GaTe, sheet, +0.75% biaxial strain in its plane; rev-vdW-DF2; ionization potential 5.36 eV
cubic BaZrO3 (Pm-3m), at 6 GPa; GLLB-SC (remark: doubtful); hole conductivity effective mass (directional harmonic mean) 1.489 m₀
trigonal ordered Mg0.5Zn0.5Se (P3m1, No. 156); PBEsol; formation enthalpy -0.91 eV/atom
K5AuCS (R3m); SevenNet-0 (machine-learned potential); formation enthalpy -0.09 eV/atom